DFT results

crystal & case & method & remark & average Born effective charge of Hf [e] & average Born effective charge of O [e] \\
\hline
tetragonal-phase HfO2 with space group P42/nmc & epitaxial constraint: polar phase (011), biaxial strain +2%, orientation chosen by lowest energy for this phase & r2SCAN+rVV10 & the tetragonal cell is distorted, and is tetragonal only on average & 5.17 & -2.59 \\